| formula | system | theory | remark | result |
|---|---|---|---|---|
| bare Ge(001)-(2×1) surface, biaxial strain −3.0% | neutral P atom on Ge's site, lateral cell area of 1.20 nm² | rev-vdW-DF2//r2SCAN+rVV10 | r2SCAN+rVV10 missed its lab check | segregation energy from layer 9 to layer 2, negative if favorable -0.85 eV |
| clean C(001)-2×1 (diamond) | neutral Si atom on C's site, lateral cell area of 1.01 nm² | r2SCAN+rVV10 | this method missed its lab check | segregation energy from layer 9 to layer 2, negative if favorable -2.49 eV; E(layer 4, between dimer rows) − E(layer 9) -1.43 eV; layer-9-to-layer-6 segregation energy, negative values favour segregation -0.06 eV |
| clean Si(001)-2×1 whose outermost atomic layer is Ge | neutral Al atom on Si's site, lateral cell area of 2.36 nm² | HSE06-D3(BJ)//r2SCAN+rVV10 | r2SCAN+rVV10 missed its lab check; its electronic state is in doubt; may include the trapping of the dopant's carrier | segregation energy from layer 9 to layer 2, negative if favorable -0.76 eV; energy change on moving the atom from the ninth to the third layer, between dimer rows -0.30 eV; energy of the atom in the third layer under a dimer row relative to the ninth layer -0.72 eV; E(layer 4, between dimer rows) − E(layer 9) -0.23 eV; E_seg, 9th → 4th layer, under a dimer row (negative if favorable) -0.31 eV; layer-9-to-layer-6 segregation energy, negative values favour segregation -0.06 eV |
| clean Si(001)-2×1 whose outermost atomic layer is Ge | neutral As atom on Si's site, lateral cell area of 2.36 nm² | HSE06-D3(BJ)//r2SCAN+rVV10 | r2SCAN+rVV10 missed its lab check; its electronic state is in doubt; may include the trapping of the dopant's carrier; the reference's carrier lies at the surface, so it depends on that one's depth | segregation energy from layer 9 to layer 2, negative if favorable -0.60 eV |
| strained Si(001)-2x1:H (−1.5% in-plane, negative for compression) | neutral S atom on Si's site, lateral cell area of 2.29 nm² | r2SCAN+rVV10 | this method missed its lab check; the dopant has lost some of that site's bonds | segregation energy from layer 9 to layer 2, negative if favorable -0.17 eV |